With PBEsol + non-self-consistent spin-orbit coupling on rescaled r2SCAN geometries, we obtain for a freestanding 0.69 nm thick membrane with (11-20) surface orientation, made of osmium (P6₃/mmc) (at 300 K, for charge transport in the [0001] direction in a slab of 5 atomic planes) (remark: not checked against measurements) a bulk-normalized conductivity (CRTA, same τ as bulk) of 0.310.